First-principles data

According to r2SCAN+rVV10, SiH2 adsorbed on bare Ge(100), with buckled dimers (p(2×2)) (coverage 0.78 per nm², intact) has a shortest bond from adsorbate Si to surface Ge of 2.36 angstrom and a largest change in Si–H bond distance upon adsorption of -0.038 angstrom.